amorphous SiO₂ surface bearing 4.1 OH groups per nm², reaction [C5H13O2Si]* + Ru(PhEt)(Et-chd) → [C5H13O2Si]Ru(PhEt)* + Et-chd (Ru(PhEt)(Et-chd) = (1-ethyl-1,4-cyclohexadiene)(ethylbenzene)ruthenium) at a full inhibitor layer of trimethoxy(propyl)silane (bound by Si(nPr)(OMe)3 + H* → SiC5H13O2* + CH4O; 2.8 per nm²), less one molecule per cell,, lateral cell area: 1.45 nm² | optB88-vdW//r2SCAN+rVV10 (remark: not checked against measurements; one patch of a glass that a learned potential made; the separated products may be too high; the slab has a lower form) | reaction energy to the fully separated products, referenced to the separated reactants: 2.08 eV
amorphous In-Ga mixed oxide with a molar In-to-Ga ratio of 3:1, O atom (bonded to 3 In at 2.08 to 2.10 Å), defect-free, melt-quenched sample 4 | LAK on r2SCAN geometries (remark: such values missed their lab check; a learned potential made the glass) | ¹⁷O quadrupole coupling constant (C_Q): 5.84 MHz
amorphous TiO₂ surface bearing 4.1 OH groups per nm², reaction [C4H9S]* + MoO2Cl2 → Cl* + [C4H9S]MoO2Cl at a full inhibitor layer of butanethiol (bound by BuSH + OH* → C4H9S* + H2O; 2.7 per nm²), less one molecule per cell,, lateral cell area: 1.46 nm² | HSE06-D3(BJ)//r2SCAN+rVV10 (remark: not checked against measurements; one patch of a glass that a learned potential made) | reaction energy to the fully separated products, referenced to the separated reactants: 0.06 eV
Ge-S bond breaking by HCl(aq) in GeS₂ modeled as a GeH₂(OH)-SGeH₃ cluster, with 3 extra waters treated explicitly, 1 mol L⁻¹ preassembled etchant, direct pathway involving no adduct | ωB97M-V/SMD//B3LYP-D4 (remark: this method missed its lab check) | Gibbs free energy barrier at 25 °C (largest rise from the reactants or any preceding minimum): 61.3 kJ mol⁻¹ | base-10 logarithm of the per-bond Eyring rate in s⁻¹ at 25 °C and a pre-associated etchant concentration of 1 mol L⁻¹: 2.1
gaseous Ni(MeCp)H, name: hydrido(methylcyclopentadienyl)nickel | ωB97X-D3(BJ) | q_Hirshfeld(Ni): 0.20 e | net charge on the methylcyclopentadienyl ligand from Hirshfeld population analysis: -0.03 e | Hirshfeld atomic charge of the terminal H on the Ni centre: -0.17 e | Hirshfeld spin population on the Ni atom: 1.62 | Hirshfeld spin population on the MeCp ligand: 0.33 | Hirshfeld spin density on the terminal H of the central Ni atom: 0.05
fluorinated monoclinic HfO₂(001), with 7.6 bridging F per nm², after adsorbing 5.7 HF per nm², lateral cell area of 1.05 nm² | r2SCAN+rVV10 (remark: a rebuilt layer, which a real surface needn't reach; the starting surface has a lower form) | average Bader charge, before surface modification, on surface O atoms that receive 1 added H: -1.22 e | mean Bader charge of surface O bonded to 1 added H, after modification: -1.27 e | initial mean bond distance to back-bonded Hf neighbours, intact bonds, for surface O that takes up 1 added H: 1.942 angstrom | d_bb(O–Hf), mean over intact back bonds, after modification, surface O bonded to 1 added H: 2.095 angstrom
monoclinic (P21/c) ZrO₂ with Al on 3.12% and Y on 3.12% of cation sites and compensating vacancies on 1.56% of O sites, cell and ions relaxed to zero stress, single Zr₃₀AlYO₆₃ SQS cell | r2SCAN+rVV10 (remark: not checked against measurements) | energy relative to the polar orthorhombic Pca2_1 phase: -32.1 meV per formula unit
triclinic ordered Hf₀.₅Zr₀.₅O₂ in P-1, substitutional sulfur on the oxygen site (S_O), at the 2i position of the ordered alloy, a site surrounded by 1 Hf, 2 Zr and 1 O atoms at 2.20 Å on average | G0W0@r2SCAN + r2SCAN relaxation energies (remark: the host's gap may be too narrow; the carriers probably lie mostly on the host's atoms; not converged with the cell's size; not checked against measurements) | (+2/0) level relative to the valence band maximum: 2.08 eV